Computed values

r²SCAN run on BeGeN2 [Pmc21] finished: volumetric mass density = 4.96 g/cm³, cohesive energy E_c = 5.08 eV/atom
HSE06 run on monoclinic Zn4V2O9 [P21] finished: theoretical band gap = 4.25 eV
HSE06 run on Al3BO6 [Pnma] finished: volume = 8.2 Å^3/atom
r²SCAN run on Ni3Ge2 [Cmcm] finished: theoretical band gap = 0.00 eV
HSE06 run on monoclinic Hf5O9S [P21/c] finished: theoretical band gap = 2.15 eV
r²SCAN run on Zr2NiP2 [P63/mmc], (10-13) surface, no spin finished: specific surface energy = 1.84 J/m²
r²SCAN run on rhombohedral NiPt4 [R-3m] finished: ΔE_f = -0.07 eV/atom
the study of adsorption in HSE06+D4 (starting from r²SCAN's structures) run on (001) monoclinic CuGeAsTe surface [C2/m] finished: COOH adsorption energy (HSE06+D4) = -0.97 eV, HCOO adsorption energy (HSE06+D4) = -0.88 eV, ΔE_ad(COOH) − ΔE_ad(HCOO) from D4-corrected HSE06 = -0.09 eV
r²SCANh run on triclinic LiLa7Ta7IO32 [P1] finished: volumetric mass density = 7.37 g/cm³, E_hull (compound itself excluded from the hull) = 23 meV per atom
HSE06+D3 run on chalcopyrite BeGeAs2 finished: theoretical smallest direct band-gap energy E_g,dir = 1.60 eV, volumetric mass density = 5.08 g/cm³
PBEsol run on Hf6ReZn5 [Cmmm], (100) surface finished: work function Φ = 4.36 eV
r²SCAN+rVV10 run on La2NiCl4 [P21/m] finished: ΔE_f = -2.10 eV/atom
r²SCAN+U run on Cu3VO4 [I-42m] finished: volumetric mass density = 5.40 g/cm³, E_hull (compound itself excluded from the hull) = 7 meV per atom
r²SCAN run on (101) orthorhombic ZrW2N4 surface [Pbcn] finished: specific surface energy = 2.52 J/m²
r²SCAN+rVV10 run on (001) monoclinic GeAsS3Cl surface [C2/m] finished: semilocal ionisation potential IP = E_vac − E_V = 6.60 eV, semilocal EA = 4.23 eV
HSE06 run on tetragonal RbSi2O3(AsO4) [P42/m] finished: theoretical band gap = 5.70 eV